Calculated properties

ωB97M-V//PBE0-D3(BJ) run on the gas-phase reaction Si(NMe2) → Si + NMe2 (remark: not checked against measurements) finished: enthalpy of bond dissociation at 298 K = 385.6 kJ/mol, free energy change ΔG for the reaction at 298 K, 1 bar = 343 kJ/mol, free energy change ΔG for the reaction at 500 K, 1 bar = 314 kJ/mol, free energy change ΔG for the reaction at 700 K, 1 bar = 285 kJ/mol
CCSD(T)//PBE0-D3(BJ) run on gas-phase reaction SnCl2 → SnCl + Cl (remark: spin-orbit coupling is treated only roughly) finished: enthalpy of bond dissociation at 298 K = 372.3 kJ/mol